r2SCAN+rVV10//rev-vdW-DF2 gives MoOCl4(ads) → MoOCl3(ads) + Cl(ads) on Mo(110) at an Al precoverage of 14.3 nm⁻² (slab cell with a surface area of 1.12 nm²) (remark: the same calculation in rev-vdW-DF2 missed its lab check on clean surfaces' barriers; the clean surface's value is doubtful) an ETS(covered) − ETS(clean), both relative to the gas phase of 2.17 eV.